DFT results

When W2MoSi (space group Ama2) (fixed V2MoSi cell) is calculated with HSEsol, the computed electronic band gap is 0.0 eV.

When BaSc2O2 (space group I4/mmm) is calculated with BLYP, the C33 is 45.25 GPa, the C44 is 8.30 GPa, the Poisson's ratio (Voigt–Reuss–Hill average) is 0.287, the polycrystalline longitudinal elastic wave velocity v_l is 4.351 km s⁻¹, the shear sound speed (polycrystalline) is 2.380 km s⁻¹ and the elastic-constant Debye temperature T_D is 270.1 K.